| Crystal | Space group | System | Method | Remark | Result |
|---|---|---|---|---|---|
| MgAs₂O₆ | P3̄1m, no. 162 | -2.4% uniaxial deformation along [112̄0] | TPSS | - | energy relative to the unstrained cell 5.585 meV/atom; uniaxial stress, positive in tension -6.976 GPa |
| Ba₂GaSbO₆ | Fm3̄m, no. 225 | - | PET-OMAD-S (machine-learned potential) | without LO-TO splitting | top optical phonon 692 cm-1 |
| In₂Al₂NP₃ | P3m1, no. 156 | - | PBEsol | - | energy of formation -0.25 eV/atom |
| NbP₂ (niobium diphosphide) | Immm, no. 71 | - | HSE06 | - | density of states within about 0.2 eV of the Fermi level 0.079 states/eV per atom |
| AgHg₂InSe₂S₂ | Fmm2, no. 42 | - | r²SCAN | - | mean distance from Se to its 4 nearest neighbours 2.650 Å |
| CaZn₃Au₄ | P4/mmm, no. 123 | - | r²SCAN+D3(BJ)+SOC | doubtful: it includes the strain energy of another functional's geometry | energy of formation -0.34 eV/atom |
| Hf₂RuRh | Fm3̄m, no. 225 | - | r²SCAN | - | density of states within about 0.2 eV of the Fermi level 0.763 states/eV per atom; mean Fermi velocity 4.171 10⁵ m/s |
| NaAgAl₂S₄ | I4̄, no. 82 | - | r²SCAN | - | energy of formation -1.18 eV/atom |